compound & space group & case & method & remark & result & measured \\
\hline
Pt$_{8}$Cu$_{3}$Ag & P$\bar{4}$m2 & - & MACE-MPA-0 (machine-learned potential) & - & atomic volume 16.7 A^3/atom & - \\
scheelite-type zirconium orthosilicate & - & - & TM & - & calculated largest gap near E$_{F}$ 4.242 eV; calculated energy of the lowest unoccupied state relative to the highest occupied state 4.242 eV & ZrSiO4 (phase not stated): band gap = 6.5 eV (approximate) \\
Hf$_{3}$Au$_{5}$ & P4/mmm & neutral vacancy on the Au sublattice (V$_{Au}$) (site 3 of 3), cell size N$_{atoms}$ = 32 & r2SCAN+SOC & - & D(E) averaged from about 0.4 eV below to about 0.4 eV above E$_{F}$ 0.494 states/eV per atom & - \\
PtPd$_{2}$Ge$_{4}$ & R$\bar{3}$m & (11$\bar{2}$0) slab, 3.9 Å thin film & DFT-HSE06 & doubtful: it includes the strain energy of another functional's geometry & surface energy γ 0.92 J/m2 & - \\
cobalt metal & P6/mmm & (10$\bar{1}$0) slab, 11.2 Å thin film & DFT-HSE06 & - & WF 4.41 eV & Co (phase not stated): work function = 5 eV (clean surface in vacuum) \\
PbSnSe2 & R-3m & (11-20) surface, 4.3 Å film & optB88-vdW & doubtful: it includes the strain energy of another functional's geometry & surface energy γ 0.31 J/m2 & - \\
gamma-YDS & P2$_{1}$/c & S dopant on an O site (S$_{O}$) (site 3 of 4), 2.38% S doping & DFT-HSE06 & - & calculated largest gap near E$_{F}$ 6.037 eV; calculated energy of the lowest unoccupied state relative to the highest occupied state 6.037 eV & - \\
SrHgAs$_{2}$O$_{7}$ & P$\bar{1}$ & N dopant on an O site (N$_{O}$) (site 4 of 7), 1 of 28 replaced & r2SCAN+D4 & - & net magnetic moment of the simulation cell (spin only) 1 μ_B; largest local spin magnetic moment μ$_{spin}$ 0.631 μ_B & - \\
Pb4S3Se & Pmmn & (001) surface, 16.8 Å film & DFT-r2SCAN & - & calculated E$_{gap}$ 1.17 eV & - \\
Sr$_{2}$PdIn$_{2}$ & - & thin (001)-oriented layer, slab thickness of about 11 Å, indexed in the ordered cell, In atoms nearest the surface replaced with Sn & TASK & - & WF 2.84 eV & - \\
Nb$_{2}$WAlC$_{2}$ & P6$_{3}$mc & neutral Al-on-W antisite defect (Al$_{W}$), cell size N$_{atoms}$ = 48 & DFT-r2SCAN & - & mean outward relaxation of the nearest neighbours around the defect -0.004 Å; maximum displacement of a host atom from its unrelaxed position 0.027 Å & - \\
MnRuFeGa & R3m & Si dopant on a Ga site (Si$_{Ga}$), 1 of 8 replaced & DFT-PBEsol & - & cell length a 4.081 Å; c 9.978 Å; average bond length at the dopant site (8 nearest neighbors) 2.445 Å; change in average atomic volume -0.477 % & - \\
HgBi$_{2}$ & P$\bar{3}$m1 & (11$\bar{2}$0) slab, 9.0 Å thin film & DFT (LDA) & doubtful: it includes the strain energy of another functional's geometry & surface energy γ 0.55 J/m2 & - \\
Nb$_{2}$Tl$_{5}$S$_{4}$Br$_{9}$ & C2/m & In dopant on a Tl site (In$_{Tl}$) (6-fold site), 1 of 10 replaced & r2SCAN+SOC & doubtful: it includes the strain energy of another functional's geometry & ΔE$_{sub}$ 0.36 eV & - \\
Mn$_{3}$GaVSe$_{8}$ & R3m & - & DFT-r2SCAN & - & D(E) averaged from about 0.4 eV below to about 0.4 eV above E$_{F}$ 0.393 states/eV per atom; near-E$_{F}$ spin polarization 95.97 %; largest local spin magnetic moment μ$_{spin}$ 3.855 μ_B & - \\
ScZr$_{2}$PdCu$_{2}$Al$_{3}$ & Amm2 & In dopant on a Pd site (In$_{Pd}$), 1 of 4 replaced & HSEsol & - & D(E) averaged from about 0.4 eV below to about 0.4 eV above E$_{F}$ 0.458 states/eV per atom & - \\
YGe$_{2}$TaO$_{8}$ & I$\bar{4}$m2 & - & DFT (LDA) & doubtful: it includes the strain energy of another functional's geometry & enthalpy of formation -2.72 eV/atom & - \\
Ba3Pd2Cu2 & C2/m & (010) surface, 6.6 Å film & DFT-r2SCAN & - & WF 2.72 eV & - \\
Pt$_{9}$AlSn$_{2}$ & P4/mmm & - & rev-vdW-DF2 & - & D(E) averaged from about 0.4 eV below to about 0.4 eV above E$_{F}$ 0.407 states/eV per atom & - \\
tetragonal SnS$_{2}$ (stannic sulfide) & I4$_{1}$/amd & Re substituting for Sn, 1 in 8 & r2SCAN+D3(BJ) & - & net magnetic moment of the simulation cell (spin only) 3 μ_B; largest local spin magnetic moment μ$_{spin}$ 1.829 μ_B & - \\
SnGe & Cm & Bi dopant on a Ge site (Bi$_{Ge}$) (site 4 of 4), 1 of 16 replaced & DFT-r2SCAN & - & cell length a 16.21 Å; b lattice parameter 4.370 Å; c 7.524 Å; average bond length at the dopant site (4 nearest neighbors) 2.881 Å; change in average atomic volume 2.299 % & - \\
La$_{5}$Pb$_{3}$Sb & P6$_{3}$/mcm & neutral vacancy on the Pb sublattice (V$_{Pb}$), cell size N$_{atoms}$ = 36 & DFT-r2SCAN & - & mean outward relaxation of the nearest neighbours around the defect 0.030 Å; maximum displacement of a host atom from its unrelaxed position 0.224 Å & - \\
CaNbSn & I4/mmm & - & HISS & - & D(E) averaged from about 0.4 eV below to about 0.4 eV above E$_{F}$ 0.460 states/eV per atom & - \\
PdAu$_{9}$Ag$_{2}$ & P4/mmm & neutral vacancy on the Ag sublattice (V$_{Ag}$), relative to the pure elements, supercell of 24 atoms & DFT-r2SCAN & - & E$_{f}$ 0.70 eV & - \\